DFT results

According to DFT-PBE, PdIrGeSi (Pmn21) has a calculated band gap of 0.0 eV.
At the PW91 level, Al3 As2 P1 (Cmc21, no. 36) shows a calculated band gap of 1.9 eV.